* CRe2 [#194], neutral carbon vacancy, 24-atom simulation cell: PBEsol average outward relaxation of the first-neighbor shell around the defect -0.008 Å, maximum atomic displacement in the host lattice 0.028 Å
* NbWS4 [P-6m2]: optB88-vdW (remark: doubtful) density of states within about 0.4 eV of the Fermi energy 0.363 states/eV per atom
* Li2SnN2 [P-3m1], (10-11) surface, 7.5 Å film: HSE06@PBE conduction band minimum below the vacuum level 1.93 eV
* (10-10)-oriented Al5Mo surface [#182], 8.5 Å thin film: PBEsol workfunction 4.15 eV
* Hf3N4Ti [#221]: SCAN density of states within about 0.4 eV of the Fermi energy 0.350 states/eV per atom
* TaMoS2Se2 [P-6m2], neutral Se-on-Mo antisite, 24-atom cell: r2SCAN+D3(BJ)-ATM density of states within about 0.4 eV of the Fermi energy 0.481 states/eV per atom
* Pt [#225]: PBEsol (remark: doubtful) density of states within about 0.4 eV of the Fermi energy 1.493 states/eV per atom
* BGaNSb [#156], neutral gallium vacancy, 36-atom supercell, elemental reference states: PBEsol formation energy E_f -0.62 eV
* hexagonal InGaO3 [P63/mmc], (10-10) surface, 11.5 Å film: PBEsol average distance from each atom to its closest neighbor 1.972 Å, geometric slab thickness excluding atomic radii 10.77 Å, minimum atomic pair distance r_min 1.826 Å
* Co12NbTaTi2 [#139]: PBE magnetization M 0.54 μ_B/atom
* (10-10)-oriented Al3Cu2 surface [#164], 14.4 Å thin film: LDA (remark: doubtful: it includes the strain energy of another functional's geometry) surface energy σ 1.74 J/m^2
* Al4CuMgO8 [#216], neutral aluminum vacancy, 28-atom simulation cell: PBEsol average outward relaxation of the first-neighbor shell around the defect 0.190 Å, maximum atomic displacement in the host lattice 0.214 Å